Calculated properties

According to transition-state theory on ωB97M-V//r2SCAN+rVV10, the reaction SiCl2(g) + Cl* → SiCl3* (insertion in a surface bond) at a surface Si atom on Si(001) surface with a 2×1 surface unit cell and Cl termination (2.36 nm² cell) (remark: not checked against measurements) has a log10 of the rate of crossing the barrier in s⁻¹ (from the gas at 1 Torr, per free site, 400 °C) of -1.1, a log10 of the rate of crossing the barrier in s⁻¹ (from the gas at 1 Torr, per free site, 600 °C) of -0.6, a log10 of the rate of crossing the barrier in s⁻¹ (from the gas at 1 Torr, per free site, 800 °C) of -0.1, a log10 of the rate of crossing the barrier in s⁻¹ (from the gas at 1 Torr, per free site, 1000 °C) of 0.2, a log10 of the rate constant of crossing the barrier in s⁻¹ (from the adsorbed state, 400 °C) of 7.5 and a log10 of the rate constant of crossing the barrier in s⁻¹ (from the adsorbed state, 600 °C) of 8.4.